Calculated properties

Br2CSc2 in P-3m1, #164 by r²SCAN => calculated density 4.21 g/cm³, decomposition energy ΔE_d (compound minus competing phases) -56 meV per atom, crystal binding energy relative to isolated atoms 5.17 eV per atom
LiNiO2 in C2/m, #12 by r2SCAN+U => volume 8.2 Å3/atom
O5V2 in C2/m, #12 by r2SCAN+rVV10 => calculated density 3.36 g/cm³, decomposition energy ΔE_d (compound minus competing phases) 52 meV per atom, crystal binding energy relative to isolated atoms 5.87 eV per atom [experiment: O5V2 (Pmmn): cohesive energy 5.56 eV per atom; O5V2 (orthorhombic, Pmmn): density 3.371 g/cm³ (293 K, calculated from X-ray cell)]
Ca2SBr2 in R-3m by r2SCAN+rVV10 => volume 28.1 Å3/atom
Bi2Cu4S5 in R-3m, #166 by r²SCAN => net magnetic moment μ 0.00 μB per atom
Ni4P5 in C2/m, no spin by r2SCAN+rVV10 => calculated density 5.67 g/cm³, crystal binding energy relative to isolated atoms 4.58 eV per atom, N(E_F) 0.328 per eV per atom
PS4Sb in P2_1, #4 by r2SCAN+rVV10 => net magnetic moment μ 0.00 μB per atom
MoNi2O5 in P1, #1 by r2SCAN+U (remark: the magnetic order is undecided) => maximum atomic magnetic moment μ_max 1.67 μ_B, saturation magnetisation μ_0M_s 0.20 T, energy of the lowest non-ferromagnetic order relative to the ferromagnetic state -15 meV per magnetic atom
MgHgNi2O4 in P-3m1, start: HSE06 by spin-polarised G₀W₀@HSE06 (with r2SCAN+U's spin-orbit coupling added) => E_g (HSE06+G0W0+SOC) 2.17 eV, CBM spin splitting (G0W0+SOC, HSE06 starting point) 0.00 eV, E(lowest empty d) − E_CBM (G₀W₀/HSE06 + SOC) 3.64 eV
Ag2MoPd in P4/nmm, #129 by r²SCAN => volume 16.1 Å3/atom
Co3Hf(01-15) slab in R-3m, #166 by r²SCAN => vacuum work function 4.10 eV
N2TiY in P6_3/mmc, #194 by r²SCAN => net magnetic moment μ 0.00 μB per atom
NiTiO3 in R3c, (10-14) surface by r2SCAN+U (remark: may be polar) => E_surf 2.14 J/m²
FeS4Y2 in Pbam, #55 by r2SCAN+rVV10 => formation enthalpy -1.79 eV per atom
As2Cr2Cu in P3m1, #156 by r2SCAN+rVV10 => net magnetic moment μ 0.01 μB per atom
MgIn2Ga in Cmcm by r²SCAN => calculated density 5.72 g/cm³, decomposition energy ΔE_d (compound minus competing phases) 85 meV per atom, crystal binding energy relative to isolated atoms 2.36 eV per atom, N(E_F) 0.26 per eV per atom